Crystal  Symmetry  System  Method  Remark  Result
MgO  Fm-3m  Cu on Mg's site, charge 0, spin 1/2, about D4h symmetry, nucleus: Cu with 6 O at 2.03 to 2.16 Å, part of the defect and with the most spin  HSE06  not checked against measurements  nuclear quadrupole coupling constant e²qQ/h of ⁶³Cu -145 MHz; asymmetry of the EFG tensor 0.00
wurtzite zinc monoxide  P6₃mc  (Cu_Zn–V_O) defect complex, charge 0, spin 1/2, about Cs symmetry, nucleus: Cu with 3 O at 1.91 to 1.95 Å, part of the defect and with the most spin  PBEsol on HSE06 geometries  not checked against measurements; this charge is never the stable one; not a gapped ground state in this method; the sign means little, as η is near 1  nuclear quadrupole coupling constant e²qQ/h of ⁶³Cu 27.0 MHz
C-type yttrium sesquioxide  -  point defect Cu_Y, charge +1, spin 1/2, on the Y site with 6 O at a mean 2.28 Å, about C1 symmetry, nucleus: Cu with 4 O at 1.86 to 1.91 Å, part of the defect, 3.23 Å from the atom with the most spin  PBEsol on HSE06 geometries  not checked against measurements  nuclear quadrupole coupling constant e²qQ/h of ⁶³Cu 76.2 MHz
hexagonal lanthanum sesquioxide  P-3m1  point defect Cu_La, charge +2, spin 1, about C1 symmetry, nucleus: Cu with 4 O at 1.84 to 1.88 Å and 2 La at 3.21 to 3.22 Å, part of the defect, 3.66 Å from the atom with the most spin  HSE06  not checked against measurements; a lower, rearranged state exists  nuclear quadrupole coupling constant e²qQ/h of ⁶³Cu 75.8 MHz; asymmetry of the EFG tensor 0.09
low quartz (silicon(IV) oxide)  -  (C_O–Cuᵢ) defect complex, charge +2, spin 1/2, about C1 symmetry, nucleus: Cu with 2 O at 1.86 to 1.89 Å and 1 C at 2.11 Å, part of the defect, 2.11 Å from the atom with the most spin  DD-PBE0 on HSE06 geometries  not checked against measurements; may be spin-contaminated  nuclear quadrupole coupling constant e²qQ/h of ⁶³Cu 88.7 MHz
zircon-type hafnium(IV) silicate  -  point defect Cu_Hf, charge -2, spin 1/2, about C2v symmetry, nucleus: Cu with 4 O at 2.06 to 2.11 Å, part of the defect and with the most spin  r2SCAN on HSE06 geometries  not checked against measurements  nuclear quadrupole coupling constant e²qQ/h of ⁶³Cu 122 MHz